{"formula": "Hf2S3Se2TeTi", "sg": "Cm, no. 8", "xc": "r²SCAN+D3(BJ)", "mean Hf–neighbor distance (6 nearest neighbors) [Å]": 2.664, "mean Ti–neighbor distance (6 nearest neighbors) [Å]": 2.480}